LAK on r2SCAN geometries gives an H atom (of a hydroxyl; nearest O at 0.977 and 1.99 Å; its O has Zn at 2.03 Å (which has 5 O), In at 2.14 Å (3 O)) at interstitial H (charge -1; as a hydroxyl; nearest metals Zn at 2.5 Å, Ga at 2.5 Å, In at 2.6 Å, In at 2.7 Å and Zn at 3.0 Å) in low-density a-InGaZnO$_4$ (ρ = 5.24 g/cm³) (remark: such values missed their lab check, which had only other elements; a learned potential made the glass; metals trap two of the electrons, and in HSE06 such forms are almost never as stable as charge +1; includes a lasting rearrangement of the glass) a ²H C_Q of 0.259 MHz and an EFG tensor asymmetry of 0.01.
r2SCAN+rVV10 gives Cu_5 on α-cristobalite SiO$_2$(101) with 4.9 Cl/nm² (putative global minimum, unreacted with the surface) (remark: this method missed its lab check) an average adatom–adatom binding energy per atom of the cluster, isolated-adatom reference (positive = attractive) of 1.85 eV, an excess energy per atom relative to the bulk metal of 1.99 eV, an E$_b$/n relative to isolated gas-phase atoms (positive = bound) of 2.15 eV and a ΔE of fission into supported clusters of size 3 and 2 of 2.14 eV.